Calculated properties

PBEsol gives AuCd4 [#139] a lowest zone-center optical phonon frequency (negative if imaginary) of 29.22 cm-1. MACE-MPA-0 (machine-learned potential) gives Cd2HgS2Te [#44] a lowest zone-center optical phonon frequency (negative if imaginary) of 34.69 cm-1. PET-OMat-S (machine-learned potential) gives V9Nb4 [#166] a lowest zone-center optical phonon frequency (negative if imaginary) of 85.39 cm-1. PBEsol+D3 gives Sr2GeO2S2 [C2/m] a lowest zone-center optical phonon frequency (negative if imaginary) of -99.24 cm-1.